Calculated properties

- KCr3O8 in C2/m, no. 12: r2SCAN+U shear modulus G 21.7 GPa, elastic modulus (E) 53.8 GPa, Poisson ratio 0.24, density 3.02 g/cm³, hydrostatic bulk modulus 27.6 GPa, A^U 1.6
- Mg3Pd2Au2 in C2/m, no. 12: r2SCAN electronic DOS at the Fermi energy 0.30 per eV per atom
- C36 Laves phase TiCr2: r2SCAN first-neighbor distance r(Cr–Cr) 2.37 angstrom, minimum Ti–Cr interatomic distance 2.79 angstrom
- NiRhB in Fdd2, no. 43: r2SCAN computed E_g 0.00 eV
- Ca3Sc2NpN6 in C2/m, no. 12: r2SCAN μ_0M_s 0.073 T
- PuOCl4 in I4/m, no. 87: r2SCAN+rVV10 cell volume per atom 25.5 A^3/atom
- Tl2(OH)Br in P21/m, no. 11: r2SCAN+rVV10 avg. Bader vol. (Tl) 28.9 Å3, avg. Bader vol. (O) 15.0 Å3, avg. Bader vol. (H) 2.7 Å3, avg. Bader vol. (Br) 35.4 Å3
- Rb2PuO2Cl4 in C2/m, no. 12: r2SCAN+U EFG V_zz (Rb) -1.01 ×10²¹ V/m², EFG asymmetry parameter η at the Rb site 0.33, absolute value of the nuclear quadrupole coupling constant of rubidium 3.25 MHz, highest ν_NQR(Rb) 1.66 MHz, EFG V_zz (O) 2.75 ×10²¹ V/m², EFG asymmetry parameter η at the O site 0.06
- CmCH in C2/m, no. 12: r2SCAN cell volume per atom 13.9 A^3/atom
- Na2CrU2Se6 in C2/m, no. 12: r2SCAN+rVV10 μ_0M_s 0.32 T, spin polarization at the Fermi level 100 %
- Ba2MgZn4In3 in P-4m2, no. 115: r2SCAN worst-axis ρ_0λ 21.4 ×10⁻¹⁶ Ω m²
- La2W2Si2C in C2/m: r2SCAN mean Bader charge on lanthanum atoms 1.49 e, mean Bader charge on tungsten atoms 0.32 e, mean Bader charge on silicon atoms -0.97 e, mean Bader charge on carbon atoms -1.68 e